DFT results

NaCoAs in P4/nmm, no. 129, double counting: fixed, bands: r2scan, kelvin: 600, wavelength: 5000
functional: r²SCAN+DMFT at 600 K with no U on the anions and a fixed double counting
energy gap of the paramagnetic phase in the DMFT optical-response calculation: 0.0 eV
DMFT-calculated reflectivity R at λ = 5000 nm: 88 %
DMFT-calculated linear absorption coefficient for 5000 nm light: 29.8 per μm
conductivity spectral weight from 0 to 0.5 eV in DMFT, normalised to its band-theory value: 91 %
share of incident solar energy absorbed by a flat surface in DMFT: 56 %
light transmittance τ_v (metal film, thickness 10 nm, DMFT): 60 %

Ni2GaO4 in Imma, no. 74, double counting: following, bands: r2scan, kelvin: 600, wavelength: 5000
functional: r²SCAN+DMFT at 600 K with no U on the anions
energy gap of the paramagnetic phase in the DMFT optical-response calculation: 0.0 eV
DMFT-calculated reflectivity R at λ = 5000 nm: 66 %
DMFT-calculated linear absorption coefficient for 5000 nm light: 12.0 per μm
conductivity spectral weight from 0 to 0.5 eV in DMFT, normalised to its band-theory value: 24 %
share of incident solar energy absorbed by a flat surface in DMFT: 80 %
light transmittance τ_v (metal film, thickness 10 nm, DMFT): 75 %

Ti16Co13 in I-43m, no. 217, double counting: fixed, kelvin: 600, wavelength: 250
functional: r²SCAN+DMFT at 600 K with a fixed double counting
energy gap of the paramagnetic phase in the DMFT optical-response calculation: 0.0 eV
DMFT-calculated reflectivity R at λ = 250 nm: 58 %
DMFT-calculated linear absorption coefficient for 250 nm light: 134.4 per μm
conductivity spectral weight from 0 to 0.5 eV in DMFT, normalised to its band-theory value: 106 %
solar absorptance α_s of the smooth metallic surface (DMFT): 36 %
light transmittance τ_v (metal film, thickness 10 nm, DMFT): 15 %

Fe3RuB16 in P2/m, no. 10, double counting: fixed, bands: r2scan, kelvin: 600, wavelength: 5000
functional: r²SCAN+DMFT at 600 K with a fixed double counting
energy gap of the paramagnetic phase in the DMFT optical-response calculation: 0.0 eV
DMFT-calculated reflectivity R at λ = 5000 nm: 85 %
DMFT-calculated linear absorption coefficient for 5000 nm light: 27.5 per μm
conductivity spectral weight from 0 to 0.5 eV in DMFT, normalised to its band-theory value: 101 %
share of incident solar energy absorbed by a flat surface in DMFT: 57 %
light transmittance τ_v (metal film, thickness 10 nm, DMFT): 35 %

LiCu2Mn5Te8 in P-4m2, no. 115, double counting: fixed, bands: r2scan, kelvin: 600, wavelength: 5000
functional: r²SCAN+DMFT at 600 K with no U on the anions and a fixed double counting
energy gap of the paramagnetic phase in the DMFT optical-response calculation: 0.0 eV
DMFT-calculated reflectivity R at λ = 5000 nm: 75 %
DMFT-calculated linear absorption coefficient for 5000 nm light: 16.9 per μm
conductivity spectral weight from 0 to 0.5 eV in DMFT, normalised to its band-theory value: 79 %
share of incident solar energy absorbed by a flat surface in DMFT: 65 %
light transmittance τ_v (metal film, thickness 10 nm, DMFT): 53 %

LiFeAs in P4/nmm, no. 129, double counting: fixed, bands: r2scan, kelvin: 600, wavelength: 5000
functional: r²SCAN+DMFT at 600 K with no U on the anions and a fixed double counting
energy gap of the paramagnetic phase in the DMFT optical-response calculation: 0.0 eV
DMFT-calculated reflectivity R at λ = 5000 nm: 67 %
DMFT-calculated linear absorption coefficient for 5000 nm light: 15.0 per μm
conductivity spectral weight from 0 to 0.5 eV in DMFT, normalised to its band-theory value: 85 %
share of incident solar energy absorbed by a flat surface in DMFT: 55 %
light transmittance τ_v (metal film, thickness 10 nm, DMFT): 45 %

CaNbN2 in R-3m, double counting: following, bands: r2scan, kelvin: 600, wavelength: 633
functional: r²SCAN+DMFT at 600 K with no U on the anions
energy gap of the paramagnetic phase in the DMFT optical-response calculation: 0.0 eV
DMFT-calculated reflectivity R at λ = 633 nm: 21 %
DMFT-calculated linear absorption coefficient for 633 nm light: 13.6 per μm
conductivity spectral weight from 0 to 0.5 eV in DMFT, normalised to its band-theory value: 94 %
solar absorptance α_s of the smooth metallic surface (DMFT): 56 %
T_vis of a 10 nm film from DMFT: 56 %

Fe2AlS4 in Fd-3m, no. 227, double counting: fixed, bands: r2scan, kelvin: 600, wavelength: 5000
functional: r²SCAN+DMFT at 600 K with no U on the anions and a fixed double counting
energy gap of the paramagnetic phase in the DMFT optical-response calculation: 0.0 eV
DMFT-calculated reflectivity R at λ = 5000 nm: 67 %
DMFT-calculated linear absorption coefficient for 5000 nm light: 11.5 per μm
conductivity spectral weight from 0 to 0.5 eV in DMFT, normalised to its band-theory value: 78 %
share of incident solar energy absorbed by a flat surface in DMFT: 70 %
light transmittance τ_v (metal film, thickness 10 nm, DMFT): 50 %